compound; space group; system; functional; remark; isotropic hyperfine coupling constant of ¹⁷⁷Hf [MHz]; ¹⁷⁷Hf anisotropic hyperfine parameter b (A∥ = a + 2b) [MHz]
ordered Hf0.5Zr0.5O2; Pc; substitutional Mn impurity at the Hf site, polar orthorhombic phase, Hf and Zr in alternate (001) planes, charge -2, spin 5/2, about C1 symmetry, nucleus: Hf with 7 O at 2.05 to 2.28 Å, 3.69 Å from the atom with the most spin; r²SCAN on HSE06 geometries; "hardly checked against measurements for such a metal; the isotropic part lacks core polarization"; 0.66; 0.09
monoclinic HfO2; -; substitutional Ca impurity at the Hf site neighboring a substitutional Zr impurity at the Hf site, charge -1, spin 1/2, about C1 symmetry, nucleus: Hf with 7 O at 1.97 to 2.27 Å, 2.12 Å from the atom with the most spin; DD-PBE0 on HSE06 geometries; "this charge is never the stable one; the isotropic part lacks core polarization"; -22.1; 1.74
zircon-type HfSiO4; -; substitutional N impurity at the O site neighboring antisite Si on the Hf sublattice, charge 0, spin 1/2, about Cs symmetry, nucleus: Hf with 7 O at 2.11 to 2.25 Å and 1 N at 2.41 Å, 2.41 Å from the atom with the most spin; r²SCAN on HSE06 geometries; the isotropic part lacks core polarization; -13.7; -0.68